Calculated properties

Crystal, Space group, Case, Method, Result, measured
Ir3Rh (0001) surface, P6_3/mmc, 4.4 Å thick layer, HSEsol, E_vac − EF 5.7 eV, -
W4Mo5, I4/mmm, "(110) surface, 20.0 Å film", DFT (LDA), E_vac − EF 4.9 eV, -
CaMgCu2P2 (11-20) surface, P-3m1, 3.9 Å thick layer, DFT (LDA), E_vac − E_VBM 4.3 eV, -
YPdBC, P4/nmm, -, BEEF-vdW, N(E) within ~0.2 eV of EF 0.209 states/eV per atom, -
silver antimony disulfide, Pnma, -, hybrid DFT (HSE06), E_f -0.2 eV atom⁻¹, "AgSbS2 (phase not stated): formation enthalpy = -103 kJ/mol (298 K, EMF)"
Fe4PtPd, F-43m, -, DFT (r2SCAN), E_f -0.1 eV atom⁻¹, -
Zr2PtSi2, Immm, -, DFT (LDA), N(E) within ~0.2 eV of EF 0.567 states/eV per atom, -
zirconium dodecaboride (0 0 1) surface, Fm-3m, 11.0 Å thick layer, MVS, E_vac − EF 5.4 eV, -
ScCu2Si, Cmcm, -, DFT (PBEsol), N(E) within ~0.4 eV of EF 0.442 states/eV per atom, -
CdAlSbSe (11-20) surface, R3m, 6.5 Å thick layer, HSE12s, calculated smallest direct gap 1.528 eV, -
Fe5Co3Pd2 (1 0 1) surface, P4/mmm, 10.8 Å thick layer, DFT (r2SCAN), γ_surf 2.4 J/m^2, -
AgZn3InS5, P1, "Sb substituting for S (site 2 of 10), 1 in 20", hybrid DFT (HSE06), calculated largest gap near EF 1.122 eV; calculated E_gap (HOMO-LUMO) 1.122 eV; M_tot per cell 1 μ_B; maximum local spin moment 0.278 μ_B, -